Formula  Method  Remark  Result
β-Al<sub>1.25</sub>In<sub>0.25</sub>Ga<sub>0.5</sub>O<sub>3</sub>/β-Ga<sub>2</sub>O<sub>3</sub> interface, (010) orientation, at the in-plane lattice constant of β-AlGaO<sub>3</sub>  a dielectric-dependent hybrid + SOC  this method failed a lab check: barrier for holes  hole barrier from the first layer into the second -0.126 eV
ZnSSe (Se fraction 0.6875)/GaAsP (P fraction 0.4375) interface, (110) orientation, at the in-plane lattice constant of GaAs  HSE06 + SOC  -  hole barrier from the first layer into the second -0.896 eV; calculated first layer's gap 2.38 eV; calculated second layer's gap 1.59 eV